{"formula": "Zr3FeIr2Ga2Al", "sg": "Cm", "xc": "r²SCAN", "mean Bader charge (Zr) [e]": 1.62, "mean Bader charge (Fe) [e]": -1.05, "mean Bader charge (Ir) [e]": -2.22, "mean Bader charge (Ga) [e]": -0.28, "mean Bader charge (Al) [e]": 1.19}
{"formula": "Ir4InB4", "sg": "P42/n", "xc": "r²SCAN", "mean Bader charge (Ir) [e]": -0.47, "mean Bader charge (In) [e]": 1.05, "mean Bader charge (B) [e]": 0.20}
{"formula": "Ca8Bi4H2O", "sg": "I4/mmm", "xc": "r²SCAN+rVV10", "mean Bader charge (Ca) [e]": 1.40, "mean Bader charge (Bi) [e]": -2.00, "mean Bader charge (O) [e]": -1.56, "mean Bader charge (H) [e]": -0.81}
{"formula": "Tl3SeAt", "sg": "R-3m", "xc": "r²SCAN+rVV10", "mean Bader charge (Tl) [e]": 0.46, "mean Bader charge (Se) [e]": -0.86, "mean Bader charge (At) [e]": -0.52}
{"formula": "MnTiSb2O8", "sg": "Cmmm", "xc": "r²SCAN+U", "mean Bader charge (Mn) [e]": 1.61, "mean Bader charge (Ti) [e]": 2.43, "mean Bader charge (Sb) [e]": 3.07, "mean Bader charge (O) [e]": -1.27}
{"formula": "C8H4Cl2S8", "sg": "C2/m", "xc": "r²SCAN+rVV10", "mean Bader charge (C) [e]": -0.33, "mean Bader charge (H) [e]": 0.13, "mean Bader charge (S) [e]": 0.43, "mean Bader charge (Cl) [e]": -0.66}
{"formula": "Ca3Cu6Ga5", "sg": "Immm", "xc": "r²SCAN", "mean Bader charge (Ca) [e]": 1.36, "mean Bader charge (Cu) [e]": -0.42, "mean Bader charge (Ga) [e]": -0.31}
{"formula": "Cu2ZnAlSe4", "sg": "I-42m", "xc": "r²SCAN", "mean Bader charge (Cu) [e]": 0.48, "mean Bader charge (Zn) [e]": 0.81, "mean Bader charge (Al) [e]": 2.20, "mean Bader charge (Se) [e]": -0.99}